Computed values

Compound	Symmetry	Method	Formation energy per atom [eV/atom]
LiNpO2(PO4)	P-1	r2SCAN+U	-2.75
La4ZnSn3 intermetallic	Pmm2, no. 25	DFT-r2SCAN	-0.78
C16H12Cl2OS	P21, no. 4	r2SCAN+rVV10	-0.07
PaI2Br	Imm2, no. 44	r2SCAN+rVV10	-1.25
CaAu5Zn intermetallic	I-4m2, no. 119	DFT-r2SCAN	-0.46
Sr2GeO4	I4/mmm, no. 139	DFT-r2SCAN	-2.67
Ni2PtSe4 (nickel platinum selenide)	Fd-3m, no. 227	DFT-r2SCAN	-0.32
SrCa2V2O8 (strontium calcium vanadium oxide)	R-3m, no. 166	DFT-r2SCAN	-3.09
Na2EuZnSb2	Pmc21	r2SCAN+rVV10	-0.73
Y4Ni4In intermetallic	C2/m, no. 12	DFT-r2SCAN	-0.41
Pb2GaSe2O6BrF2	P21, no. 4	DFT-r2SCAN	-1.51
ErTl3 intermetallic	Pm-3m, no. 221	DFT-r2SCAN	-0.26
Na2LiY3Se6	C2/m	r2SCAN+rVV10	-1.98
FeGdPoO6	P-31c, no. 163	r2SCAN+U	-1.91
Sc4PdPt2Au intermetallic	R-3m, no. 166	DFT-r2SCAN	-1.10
BiY4Sb2Se	P2/m, no. 10	r2SCAN+rVV10	-1.50
LaCu3Si (lanthanum copper silicide)	I4mm, no. 107	DFT-r2SCAN	-0.35
In2GaPuI6 (indium gallium plutonium iodide)	R3, no. 146	r2SCAN+rVV10	-0.78
MnV3O8 (manganese vanadium oxide)	Cm, no. 8	r2SCAN+U	-2.32
Ba6RhIr intermetallic	C2/m, no. 12	r2SCAN+rVV10	-0.17
C14H8N4S6	P-1, no. 2	r2SCAN+rVV10	0.22
Zr2Ni9Al intermetallic	P4/mmm, no. 123	DFT-r2SCAN	-0.42
YBaBS4	P21/m, no. 11	DFT-r2SCAN	-1.79
Ag4Cu2F9 (silver copper fluoride)	C2/c, no. 15	r2SCAN+U	-1.44